DFT results

the As_Si defect near the polar-face SiO2/4H-SiC interface (2.5 Å into the amorphous SiO2 from interface 2, the C face, (000-1), of 4H-SiC against SiO2, at a site bonded to 1 C + 3 O) was studied in TASK (remark: one site in one model; shallow levels aren't counted; its depth differs with its charge), where its stable charge state q at EF = EV (4H-SiC) equals 1 e and its q at EF = E_CBM (4H-SiC) equals -1 e.